Simulation summary

the •Si≡O3 defect near the SiO₂/Si(110) interface (4.3 Å into the amorphous SiO2 from interface 2, total charge 0, reaction: Si-H + HCl → Si-Cl + H2) was studied in r2SCAN meta-GGA (remark: one path at one site in one model; the reactants have a lower arrangement; only H's modes are counted; not checked against measurements), where its zero-point correction to the forward barrier (with hydrogen) equals -0.078 eV, its zero-point correction to the forward barrier (with deuterium) equals -0.055 eV, its zero-point correction to the reverse barrier (with hydrogen) equals 0.020 eV, its zero-point correction to the reverse barrier (with deuterium) equals 0.014 eV, its zero-point correction to the reaction energy (with hydrogen) equals -0.098 eV and its zero-point correction to the reaction energy (with deuterium) equals -0.070 eV.
Si dangling bond back-bonded to two Si and one O near the HfO₂/Si(001) interface (0.6 Å into the Si from interface 2, the lower (001) face of Si against HfO2, total charge 0, reaction: Si• + HCl → Si-Cl + H) was studied in r2SCAN meta-GGA (remark: one path at one site in one model; the start was held apart, and is no minimum; the released atom ends up bonded, not free; a doubtful saddle; no saddle lies above both ends; only H's modes are counted; not checked against measurements), where its zero-point correction to the forward barrier (with hydrogen) equals 0.000 eV, its zero-point correction to the forward barrier (with deuterium) equals 0.000 eV, its zero-point correction to the reverse barrier (with hydrogen) equals 0.029 eV, its zero-point correction to the reverse barrier (with deuterium) equals 0.021 eV, its zero-point correction to the reaction energy (with hydrogen) equals -0.029 eV and its zero-point correction to the reaction energy (with deuterium) equals -0.021 eV.
a Si dangling bond (backed by two N and one O) near the interface of Si2N2O on Si(001) (3.4 Å into the amorphous Si2N2O from interface 2, total charge 0, reaction: Si• + HF → Si-F + H) was studied in r2SCAN meta-GGA (remark: one path at one site in one model; the released atom ends up bonded, not free; an end point may not be fully relaxed; more than one step, with one saddle converged; the reactants have a lower arrangement; only H's modes are counted; not checked against measurements), where its zero-point correction to the forward barrier (with hydrogen) equals -0.158 eV, its zero-point correction to the forward barrier (with deuterium) equals -0.111 eV, its zero-point correction to the reverse barrier (with hydrogen) equals -0.057 eV, its zero-point correction to the reverse barrier (with deuterium) equals -0.040 eV, its zero-point correction to the reaction energy (with hydrogen) equals -0.100 eV and its zero-point correction to the reaction energy (with deuterium) equals -0.071 eV.
V_O near the Si₄O₅N₂/Si(001) interface (0.3 Å into the amorphous Si4O5N2 from interface 1, total charge 0, reaction: Si-Si + H2S → Si-SH + H-Si) was studied in r2SCAN meta-GGA (remark: one path at one site in one model; only H's modes are counted; not checked against measurements), where its zero-point correction to the forward barrier (with hydrogen) equals -0.110 eV, its zero-point correction to the forward barrier (with deuterium) equals -0.078 eV, its zero-point correction to the reverse barrier (with hydrogen) equals -0.083 eV, its zero-point correction to the reverse barrier (with deuterium) equals -0.058 eV, its zero-point correction to the reaction energy (with hydrogen) equals -0.027 eV and its zero-point correction to the reaction energy (with deuterium) equals -0.019 eV.
the reaction Ru(acac)2(CO)2* → Ru(acac)(CO)2* + acac* on Al-terminated RuAl(100) (acac: acetylacetonate) was studied in rev-vdW-DF2 (remark: the barrier may be far too high, as the path may not begin at the reactant's lowest pose), where its zero-point correction to the forward barrier equals -0.03 eV.
the reaction Ni(iPr-amd)2* → Ni(iPr-amd)* + iPr-amd* on Ni/Si-terminated NiSi(111) precovered with 2.6 H per nm² (1.54 nm² cell, iPr-amd: N,N'-diisopropylacetamidinate) was studied in rev-vdW-DF2 (remark: the layer rearranges into a higher form than its reference, and a lower one may exist), where its zero-point correction to the forward barrier equals -0.02 eV.
a threefold As with two Ga and one As neighbour, carrying a dangling bond, near the interface of Al₂O₃ on As-terminated GaAs(001) (1.6 Å into the GaAs from interface 2, the lower As-terminated (001) face of GaAs against Al2O3, total charge +1, reaction: As-H + H on an anion → bare As + H2) was studied in r2SCAN meta-GGA (remark: one path at one site in one model; the bonds that change differ from those named; an end point may not be fully relaxed; more than one step, with one saddle converged; the path dips below its end; only H's modes are counted; not checked against measurements), where its zero-point correction to the forward barrier (with hydrogen) equals -0.077 eV, its zero-point correction to the forward barrier (with deuterium) equals -0.054 eV, its zero-point correction to the reverse barrier (with hydrogen) equals 0.135 eV, its zero-point correction to the reverse barrier (with deuterium) equals 0.096 eV, its zero-point correction to the reaction energy (with hydrogen) equals -0.212 eV and its zero-point correction to the reaction energy (with deuterium) equals -0.150 eV.
Within r2SCAN meta-GGA, V_O near the HfSiO₄/Si(001) interface (0.9 Å into the amorphous HfSiO4 from interface 1, the upper (001) face of Si against HfSiO4, total charge 0, reaction: Si-Si + H2 → Si-H + H-Si) (remark: one path at one site in one model; only H's modes are counted; not checked against measurements) is found to have a zero-point correction to the forward barrier (with hydrogen) of -0.023 eV, a zero-point correction to the forward barrier (with deuterium) of -0.017 eV, a zero-point correction to the reverse barrier (with hydrogen) of -0.121 eV, a zero-point correction to the reverse barrier (with deuterium) of -0.085 eV, a zero-point correction to the reaction energy (with hydrogen) of 0.097 eV and a zero-point correction to the reaction energy (with deuterium) of 0.069 eV.
Within rev-vdW-DF2, the reaction Mo((CH3)3CN)2(N(CH3)2)2* → Mo((CH3)3CN)2(N(CH3)2)* + N(CH3)2* on Si-terminated Mo3Si(110) (remark: the barrier may be far too high, as the path may not begin at the reactant's lowest pose) is found to have a zero-point correction to the forward barrier of 0.00 eV.
Within r2SCAN meta-GGA, an O vacancy defect near the interface of an amorphous SiO₂ film with a β-Ga₂O₃(2̄01) substrate (1.7 Å into the β-Ga2O3 from interface 1, total charge +2, reaction: H in the O vacancy + H on a nearby anion → the vacancy + H2) (remark: one path at one site in one model; the reactants have a lower arrangement; only H's modes are counted; not checked against measurements) is found to have a zero-point correction to the forward barrier (with hydrogen) of -0.144 eV, a zero-point correction to the forward barrier (with deuterium) of -0.102 eV, a zero-point correction to the reverse barrier (with hydrogen) of -0.046 eV, a zero-point correction to the reverse barrier (with deuterium) of -0.032 eV, a zero-point correction to the reaction energy (with hydrogen) of -0.098 eV and a zero-point correction to the reaction energy (with deuterium) of -0.069 eV.